At the HSE06 level, Cs2RbCl3 (space group P-3m1) shows an atomic volume of 41.2 Å³ per atom.
According to PBEsol, CdSiN2 (space group I-42d) has a static εr of 11.3.
According to r2SCAN, intermetallic WRuCoCu (space group Pmmm) has an electronic density of states near the Fermi level (within about 0.2 eV) of 0.459 states/eV per atom and an average vF of 3.395 10⁵ m/s.
At the EAM (force field) level, intermetallic WPt2Cu (space group P4/mmm) ((100) biaxial strain, ε∥ = +1.5%, ε⊥ = 0) (remark: without LO-TO splitting) shows a highest Γ-point phonon frequency of 188 1/cm.
According to HISS, the lanthanum iron aluminum oxide La2FeAlO6 (space group I4/m) ((001) biaxial strain, ε∥ = +3%, ε⊥ = 0) (remark: not the ground state) has a magnetic moment of 0.50 μB per atom.
According to LDA, the magnesium cadmium sulfide MgCdS2 (space group R3m) has an atomic volume of 23.0 Å³ per atom.
According to HISS, the lutetium niobium oxide Lu6NbO12 (space group R-3) has an electronic density of states near the Fermi level (within about 0.4 eV) of 0.383 states/eV per atom.
At the EAM (force field) level, TaW3Mo4 (space group Pmmm) (-1.5% biaxial strain in the (100) plane) (remark: without LO-TO splitting) shows a highest Γ-point phonon frequency of 271 1/cm.
At the LDA level, Al2GaB2N5 (space group Imm2) (remark: doubtful: it includes the strain energy of another functional's geometry) shows an E_f of -1.19 eV per atom.
According to r2SCAN, Cs2NiO2 (space group I4/mmm) has a maximum local spin moment of 1.312 μ_B.
According to r2SCAN, BaAl2Se2Te2 (space group Cccm) (-1% uniaxial strain along [100]) has an elastic strain energy of 0.664 meV per atom and a uniaxial stress (+ tensile, − compressive) of -0.640 GPa.
At the EAM (force field) level, Zr3TiPd2 (space group Amm2) (remark: doubtful: it relaxed to a cell whose proportions differ from the given one's by over 8%) shows a Hill shear modulus of 25.88 GPa, an E_VRH of 72.79 GPa, a highest Γ-point phonon frequency of the simulation cell of 214.5 1/cm, a mixing energy relative to Zr2Pd and Ti2Pd in the I4/mmm structure of -38.50 meV per atom, a Poisson's ratio (Voigt–Reuss–Hill average) of 0.406 and a polycrystalline P-wave velocity of 4.697 km s⁻¹.
According to PBEsol+SOC, AcRhH6 (space group R-3m) has an atomic volume of 9.6 Å³ per atom.
According to r2SCAN, Mn2OSe (space group I-42d) (on the lattice of Cd2OSe) has a maximum local spin moment of 4.372 μ_B.
According to PBEsol, the tungsten nitride WN2 (space group Fd-3m) (biaxially strained by +2.4% in the (001) plane) has a lowest optical phonon frequency at Γ (imaginary shown as negative) of 105.6 1/cm, an average κL at 300 K of 6.799 W/mK, a phonon thermal conductivity κph in the plane normal to c at 300 K of 7.162 W/mK, a κL along the c axis at 300 K of 6.072 W/mK and an isotopically pure lattice thermal conductivity κ_pure at 300 K, averaged over x, y and z of 6.812 W/mK.
According to r2SCAN, RuNi5Sn2 (space group I4/mmm) has an atomic volume of 13.2 Å³ per atom.
At the PET-OMat-S (machine-learned potential) level, CdZn4Se4Te (space group Imm2) (remark: without LO-TO splitting) shows a highest Γ-point phonon frequency of 218 1/cm.
According to PET-OMat-S (machine-learned potential), Al4PAs2Sb (space group P-42m) has a bulk modulus of 64 GPa.
According to PBEsol, the yttrium cobalt rhodium germanide Y2Co2RhGe (space group C2/m) has a lowest optical phonon frequency at Γ (imaginary shown as negative) of 78.00 1/cm.
According to vdW-DF3-opt1, As4Se3 (space group R-3m) (under an applied pressure of 6 GPa) (remark: without LO-TO splitting) has a highest Γ-point phonon frequency of 266 1/cm.
At the MACE-MPA-0 (machine-learned potential) level, the calcium indium aluminum telluride CaInAlTe4 (space group P4/nbm) shows an elastic stiffness constant C44 of 13.45 GPa, a highest Γ-point phonon frequency of the simulation cell of 286.4 1/cm, a Poisson's ratio (Voigt–Reuss–Hill average) of 0.287, a polycrystalline P-wave velocity of 2.833 km s⁻¹, a transverse sound velocity vt of the polycrystalline aggregate of 1.548 km s⁻¹ and a θD from the mean sound velocity of 158.0 K.
At the PBEsol level, In2La2Si3Ge (space group P3m1) shows an E_f of -0.43 eV per atom.
At the AM05 level, intermetallic Ni2In3 (space group P-3m1) shows a calculated VBM–CBM gap of 0.00 eV.
According to r2SCANh, SnGeSi6 (space group P-42m) (biaxially strained by +1.2% in the (001) plane) has a calculated minimum direct energy gap of 0.816 eV.
At the PET-OMat-S (machine-learned potential) level, Al4Sb3P (space group P-43m) shows an atomic volume of 27.6 Å³ per atom.
According to vdW-DF2, intermetallic Ti3Os (space group Immm) has an electronic density of states near the Fermi level (within about 0.2 eV) of 1.226 states/eV per atom and an average vF of 2.512 10⁵ m/s.
At the HSE06 level, the calcium cadmium phosphide Ca3Cd2P4 (space group C2/m) shows an atomic volume of 22.4 Å³ per atom.
At the PBEsol level, intermetallic SrAlSn3 (space group I4mm) shows a ρ0 × λ (∥ c) of 75.89 10⁻¹⁶ Ω m².
According to PBEsol, the indium aluminum nitride InAl2N3 (space group Imm2) has a lowest optical phonon frequency at Γ (imaginary shown as negative) of 162.0 1/cm, an average κL at 300 K of 80.19 W/mK and an isotopically pure lattice thermal conductivity κ_pure at 300 K, averaged over x, y and z of 80.57 W/mK.
According to PBEsol+U, MgTa2O6 (space group C2/m) (remark: doubtful) has a hole effective mass mh* harmonically averaged over directions of 2.897 m₀.
According to GLLB-SC, the beryllium cadmium oxide BeCdO2 (space group I-42d) (+1% axial strain in the [100] direction) has a calculated minimum direct energy gap of 3.081 eV.
At the PBEsol level, the calcium aluminum sulfide Ca3Al2S6 (space group R3) (remark: without LO-TO splitting) shows a highest Γ-point phonon frequency of 489 1/cm.